Simulation summary

LiAmCl4 [I41/a] by r²SCAN => magnitude of the Am spin magnetic moment with spin-orbit coupling 5.65 μB, net spin magnetisation including spin-orbit coupling 5.85 μB per formula unit
CrRh3Ir2 [P2_1/m, no. 11] by r²SCAN => magnitude of the Cr spin magnetic moment with spin-orbit coupling 2.43 μB, magnitude of the Ir spin magnetic moment with spin-orbit coupling 0.33 μB, net spin magnetisation including spin-orbit coupling 1.14 μB per formula unit